1. OsV4 (space group P42/mmc, no. 131): r²SCAN formation energy -0.3 eV/atom
2. defect spinel Ti3Zn2O8: r2SCAN+U formation energy -2.8 eV/atom